amorphous ternary oxide containing gallium and zinc in a mole ratio of 1 to 5, O atom (neighbours Ga at 1.88 Å (which has 4 O), Zn at 2.01 Å (4 O), Zn at 2.06 Å (4 O), Zn at 2.17 Å (4 O)), pristine, quenched model 1, 1 eV broadening, energies calibrated against the measured ZnO peak
functional: r²SCAN with half a core hole
remark: such values missed their lab check; a learned potential made the glass
O K-edge absorption onset at a cross section of 0.25 Mb: 532.21 eV
O K-edge XAS centroid (528–548 eV): 538.77 eV
energy of the 1st of 2 peaks in the oxygen K-edge X-ray absorption spectrum: 537.4 eV
O K-edge photoabsorption peak location (no. 2 of 2): 546.6 eV

amorphous oxide with a metal composition of In:Ga:Zn = 1:3:2, Ga atom (bonded to 4 O at 1.82 to 1.89 Å) (the lower in coupling of 2 such), non-defective cell, melt-quench realization 8
functional: LAK on r²SCAN geometries
remark: such values missed their lab check; a learned potential made the glass; the sign means little, as η is near 1
⁷¹Ga quadrupolar coupling constant C_Q: -21.5 MHz

α-cristobalite SiO2(101) with 4.9 single silanols per nm², band of the bend of OH bonded to Si (mixed with the Si-O stretch of OH bonded to Si; motion of the slab's own bonds; the higher in wavenumber of 2 such; 2 modes per cell) at the reacting site before the step O-SiMe3* + ZrCl4 → O-ZrCl3* + SiMe3Cl (earlier: SiMe3(NMe2) binds at O-H and loses NMe2 as HNMe2), 1.6 nm² cell
functional: DFT (PBEsol)
remark: not checked against measurements
infrared intensity per cell for polarization perpendicular to the surface: 11 km/mol

hydroxylated α-Al2O3(0001), with 15.3 bridging OH per nm², band of the antisymmetric Al-O stretch of O bonded to three Al (one mode per cell) at the reacting site after the step O-SiMe3* + AlMe3 → O-AlMe2* + SiMe4 (earlier: SiMe3(NMe2) binds at O-H and loses NMe2 as HNMe2), 1.4 nm² cell
functional: rev-vdW-DF2
remark: not checked against measurements; the product may have lower forms
infrared intensity per cell for polarization perpendicular to the surface: 110 km/mol

LaAlO3 in non-crystalline form, reaction Al-O + H2S → Al-SH + H-O of one molecule with one Al-O bond, at one 1.8 Å bond picked for a low transition state and for a low product, with the attacked Al bonded to 4 O, and the leaving O to 1 Al and 2 La at angles of 105° and 107° to the bond
functional: r²SCAN+rVV10
remark: this method missed its lab check on reaction energies; a learned potential made the glass; other bonds change too; the search is unsure in glasses with a metal; the molecule falls apart with no barrier; the attacked bond doesn't fully break; includes a lasting rearrangement of the glass
reaction energy ΔE referenced to the isolated molecule and the bare glass, negative if favorable: 0.05 eV

an extra Mo atom in borophosphosilicate glass with three B and two P to 14 Si, charge +2, Fermi level at mid-gap, mean over cells' lowest sites
functional: HSE06 on r²SCAN geometries
remark: not checked against measurements; the glass is a bond-switching model
solution energy relative to a free Mo atom: -2.05 eV

hydroxylated m-HfO2(-111) (2.3 terminal OH and 2.3 μ-OH per nm²), band of the symmetric In-C stretch of CH3 bonded to In (one mode per cell) at the reacting site after the step O-H* + InMe3 → O-InMe2* + CH4, cell area 1.3 nm²
functional: r²SCAN+rVV10
remark: noisy force constants; the product may have lower forms
longitudinal interatomic force constant (Cartesian IFC) of the bond: 9.8 eV/Å²

elementary step HCOOH* → HCOO* + H* on Ir(111) precovered with 1.9 cyclopentadienyl groups per nm², surface cell area 1.61 nm²
functional: r²SCAN+rVV10//rev-vdW-DF2
remark: the same calculation in rev-vdW-DF2 missed its lab check on clean surfaces' barriers; the layer has a lower arrangement that the search missed
intrinsic activation energy of the surface step, from the adsorbed reactant: 0.18 eV
reverse activation energy relative to the separately adsorbed products: 1.10 eV

3C-SiC(001)-2×1, otherwise H-covered, band of the bend of SiH bonded to two C and Si (the lower in wavenumber of 2 such; one mode per cell) beside the reacting site before the step C2H2(g) → C2H2* (at the two atoms of one dimer (bare Si and bare Si)), cell area 1.5 nm²
functional: DFT (PBEsol)
remark: not checked against measurements; less sure, as it couples to atoms that were held
infrared intensity per cell for polarization perpendicular to the surface: 0.2 km/mol

amorphous oxide with a metal composition of In:Ga:Zn = 2:3:1, O atom (bonded to 3 Ga; 2.72 Å from the defect) at interstitial H (charge +1; as a hydroxyl; nearest metals Ga at 2.3 Å, Ga at 2.5 Å, Ga at 2.5 Å, Ga at 2.9 Å and Zn at 3.0 Å)
functional: DFT (r2SCAN)
remark: such values missed their lab check; a learned potential made the glass; includes a lasting rearrangement of the glass
NQCC C_Q for ¹⁷O: 6.21 MHz
EFG asymmetry parameter η: 0.41

the reaction Rh(CH2CHCH2)3* → Rh(CH2CHCH2)2(CH2CHCH)* + H* on Rh(111) precovered with 10.2 O per nm², 1.57 nm² cell
functional: harmonic transition-state theory on rev-vdW-DF2
remark: this method missed its lab check on clean surfaces' barriers; an adsorbed state may be short-lived; may be too fast, as any rise to the separated fragments isn't counted
log₁₀ of the forward rate constant kf (s⁻¹) at 200 °C: 6.5
log₁₀ of the forward rate constant kf (s⁻¹) at 300 °C: 7.7
log₁₀ of the forward rate constant kf (s⁻¹) at 400 °C: 8.4

an N dangling bond (backed by three Ga) with Se in place of the N near the interface of SiO2 on the polar faces of GaN, 1.0 Å into the GaN from interface 2, the N face, (000-1), of GaN against SiO2
functional: HISS
remark: one site in one model; shallow levels aren't counted; includes a wider rearrangement of the stack; its depth differs with its charge
preferred charge state in the p-type limit (Fermi level at the GaN VBM): 2 e
stable charge state for the Fermi level at the GaN conduction band minimum: 0.00 e

(110) facet of ZnF2, ligand transfer F* + NbCl5 → Cl* + NbFCl4, which hands Cl to a top Zn atom (originally bonded to 5 F), 1.65 nm² surface cell
functional: RPBE//r²SCAN+rVV10
remark: not checked against measurements; the product has a lower form
ΔE from the most strongly bound state found to the isolated products: 0.23 eV

2H-WSe2, N–N complex (N_Se–N_Se), 2H polytype, at the measured lattice, charge 0, Cs symmetry, local vibrational mode: the 5th highest of 8
functional: DFT (r2SCAN)
proportion of the vibrational mode's kinetic energy carried by one atom of the defect's nitrogen pair: 0.87
fractional contribution to the mode's kinetic energy from the defect's other nitrogen atom: 0.09
inclination to the c axis of the motion of one atom of the defect's nitrogen pair: 79 °

amorphous In-Ga-Zn oxide (In:Ga:Zn = 1:4:1), O atom (bonded to 1 In, 1 Ga and 1 Zn; 3.61 Å from the defect) at interstitial H (charge +1; as a hydroxyl; nearest metals Ga at 2.2 Å, Zn at 2.4 Å, Ga at 2.7 Å, In at 2.8 Å and In at 2.9 Å)
functional: HSE06 on r²SCAN geometries
remark: such values missed their lab check; a learned potential made the glass
NQCC C_Q for ¹⁷O: 5.21 MHz

a shorted capacitor of polar (Pca21) Hf0.5Zr0.5O2 (001) between Ta-ended TaN(111) electrodes, 8 cation planes thick, ordered alloy, rock-salt TaN strained to fit the film, abrupt single-domain model, polarization counted from cubic fluorite, with 1/2 O removed and 1/2 F added for each outermost cation at its top interface, polarized away from the top interface, planes counted from the interface that the polarization points away from
functional: r²SCAN+rVV10
remark: not checked against measurements
out-of-plane polar offset Δz(cation–anion) at cation plane 2: 0.29 Å
out-of-plane polar offset Δz(cation–anion) at cation plane 3: 0.31 Å
out-of-plane polar offset Δz(cation–anion) at cation plane 4: 0.31 Å
out-of-plane polar offset Δz(cation–anion) at cation plane 5: 0.31 Å
out-of-plane polar offset Δz(cation–anion) at cation plane 6: 0.32 Å
out-of-plane polar offset Δz(cation–anion) at cation plane 7: 0.31 Å

amorphous In-Ga oxide (In:Ga = 1:5), metal with a share of the trapped electrons at interstitial H (charge -1; with two electrons trapped on metals)
functional: LAK ΔSCF on r²SCAN geometries
remark: not checked against measurements; a learned potential made the glass; without the cell's charged background, about 0.2 eV higher per unit of positive charge; some sites may ionize in a larger cell; most sites include a lasting rearrangement of the glass; most sites are probably less stable than at charge +1
mean In 3d core-level binding-energy shift over 23 In sites (relative to the In mean in the defect-free film): -0.45 eV
lowest shift in In 3d core-electron binding energy (ΔCEBE) among 23 indium sites, measured from the indium mean in the defect-free film: -0.89 eV
In 3d core-level binding energy shift relative to the In average in the defect-free film (maximum over 23 sites where the atom is In): -0.08 eV
average In 3d binding energy shift of the 3 In atoms coordinated by 3 O, with respect to the In average in the defect-free film: -0.48 eV
average In 3d binding energy shift of the 16 In atoms coordinated by 4 O, with respect to the In average in the defect-free film: -0.47 eV
average In 3d binding energy shift of the 4 In atoms coordinated by 5 O, with respect to the In average in the defect-free film: -0.34 eV

gas-phase conversion of Ru(dmbd)(CO)2 into RuH(dmbd)F(CO)2 through oxidative addition of HF, dmbd: 2,3-dimethylbutadiene
functional: transition-state theory with Eckart tunneling on PBE0-D3(BJ)//ωB97X-D3(BJ)
remark: the same calculation in ωB97M-V missed its lab check on rates; part of the path wasn't followed, so the barrier may be higher; may be far slower at low pressure
log₁₀ of the second-order rate constant (cm³ molecule⁻¹ s⁻¹) in the infinite-pressure limit at 100 °C: -24.8
log₁₀ of the second-order rate constant (cm³ molecule⁻¹ s⁻¹) in the infinite-pressure limit at 200 °C: -22.4
log₁₀ of the second-order rate constant (cm³ molecule⁻¹ s⁻¹) in the infinite-pressure limit at 300 °C: -20.8
log₁₀ of the second-order rate constant (cm³ molecule⁻¹ s⁻¹) in the infinite-pressure limit at 400 °C: -19.6

amorphous oxide with a metal composition of In:Ga:Zn = 1:3:6, O atom (bonded to 2 Ga and 1 Zn; 3.69 Å from the defect) at an O vacancy holding two H (charge +2; as one H on metal and a hydroxyl; the missing O was bonded to 4 Zn; nearest metals Zn at 1.8 Å, Zn at 2.1 Å, Zn at 2.7 Å, Zn at 2.9 Å and Ga at 3.5 Å)
functional: LAK on r²SCAN geometries
remark: such values missed their lab check; a learned potential made the glass
NQCC C_Q for ¹⁷O: 4.79 MHz

Bi segregated to the coincidence interface between Cu(111) and Al-terminated wurtzite AlN(0001), most compressed Cu site, solute density 1/0.72 nm⁻², coincidence cell 13:9, twist 13.9°, ε(AlN) = -2.2%, -2.2%
functional: DFT (r2SCAN)
remark: not checked against measurements; an idealized interface, with no sites tried inside the AlN
segregation energy relative to a substitutional site in bulk Cu (negative = favorable segregation): 0.08 eV

structurally amorphous Co50W50, melt-and-quench model, FM starting guess for the moments
functional: DFT (PBEsol)
remark: a learned potential made the glass
average atomic moment magnitude: 0.02 μB
largest atomic moment (magnitude): 0.54 μB

pristine Ru(0001), band of the antisymmetric deformation of CH3 bonded to C (8 modes per cell) at the reacting site after the step SiH3(NiPr2) → SiH3* + NiPr2*, cell area 1.0 nm²
functional: DFT (PBEsol)
remark: such values missed their lab check in r2SCAN+rVV10; the product may have lower forms
intensity-weighted band center in the harmonic approximation: 1390 1/cm

perfect crystal of fluorite NiSi2, strained in tension perpendicular to (113) at 0 K, lateral lattice vectors frozen, shear not allowed, minimal cell and hence no slip, tensile stress > 0
functional: RPBE
normal stress σn (ε = 30%): 19.2 GPa
normal stress σn (ε = 33%): 17.7 GPa

amorphous ternary oxide containing indium and zinc in a mole ratio of 2 to 1, O atom (neighbours Zn at 2.04 Å (which has 4 O), In at 2.07 Å (5 O), In at 2.11 Å (5 O), Zn at 2.15 Å (4 O); 3.03 Å from the defect) at interstitial H (charge -1; as H on metal; nearest metals Zn at 1.6 Å, Zn at 2.4 Å, In at 2.7 Å, In at 3.3 Å and In at 3.4 Å)
functional: LAK ΔSCF on r²SCAN geometries
remark: not checked against measurements; a learned potential made the glass; usually not the lowest form at this charge; without the cell's charged background, about 0.2 eV higher per unit of positive charge
ΔBE(O 1s) relative to the O mean in the defect-free film: 0.41 eV